Computed values

We ran r²SCAN+DMFT at 600 K with J = 1 eV and a fixed double counting, paramagnetic on orthorhombic intermetallic Y6Fe2Ga (space group Immm, #71) (j: 1.0, double counting: fixed, bands: r2scan, kelvin: 600) and found that its paramagnetic DMFT band gap is 0.0 eV, its largest long-lived local moment along one axis in paramagnetic DMFT is 1.03 Bohr magnetons and its maximum DMFT instantaneous local moment √⟨m_z²⟩ is 2.09 Bohr magnetons.